{"formula": "LaO₆TaTe", "sg": "P-1, no. 2", "xc": "r2SCAN shifted to the HSE06 gap", "direct-transition absorption onset at α = 1 × 10⁴ cm⁻¹ [eV]": 4.97, "theoretical absorption onset energy minus bandgap [eV]": 0.06, "direct-transition absorption onset at α = 10 × 10⁴ cm⁻¹ [eV]": 5.37, "direct contribution to the absorption coefficient at 589 nm [per μm]": 0.00, "ideal solar cell efficiency for a 0.5 μm thick absorber with direct absorption only [%]": 0.0}